First-principles data

When InGeSbO6 in P42nm (temperature: 300, bands: hse06, carriers: holes, doping: 19) is calculated with strained cells' stresses (r2SCAN), the longitudinal elastic stiffness given to AMSET is 351 GPa.

We ran DFT (r2SCAN) on NaAlSiS4 in I-4 and found that its calculated energy gap is 2.73 eV.

When the sodium lithium radium fluoride NaLiRa$_{2}$F$_{6}$ in P4/mmm is calculated with DFT (r2SCAN), the static ε$_{r}$ is 18.7.

We ran linear response in r2SCAN on LaRu$_{2}$CP in Cmcm and found that its electron-phonon coupling constant is 0.30.

We ran DFT (r2SCAN) on the molybdenum ruthenium phosphide Mo$_{3}$RuP$_{2}$ in Pmc2$_{1}$ and found that its net spin moment is 0.00 Bohr magnetons per atom.

We ran DFT (r2SCAN) on LiSb$_{3}$O$_{4}$I$_{2}$ in P1 and found that its mean atomic volume is 21.3 Å3/atom.

When the radium gold oxide RaAuO$_{2}$ in P4/mmm is calculated with r2SCAN+rVV10, the enthalpy of formation is -1.51 eV/atom.

When the Mg-Pt compound MgPt in P4/mmm is calculated with PBEsol with the coupling to phonons, the Sommerfeld constant γ is 1.11 mJ/(mol K²).